Compound	Space group	Method	Result
Sr3P3O10Cl	Pnma	DFT (r2SCAN)	mh* (∥ b) 6.6 m_0; c-axis hole mass mh,c 8.1 m_0; hole effective mass along the a axis 12 m_0
NaAsS2	P21/c	DFT (r2SCAN)	mh* (∥ b) 1.6 m_0; effective mass of holes at 7° to the bc-plane normal 1.9 m_0; mh at 7° to [001] 2.3 m_0